| Compound | System | Theory | H-C Mayer bond order (new bond in the second product) |
|---|---|---|---|
| gas-phase reaction Hf(CH3)2Cp2 + HOSiH2OSiH2OH → Hf(OSiH2OSiH2OH)(CH3)Cp2 + CH4 | second reactant: a molecular model of a pair of neighbouring silanols; surface modeled: silica | ωB97X-D3(BJ) | 1.00 |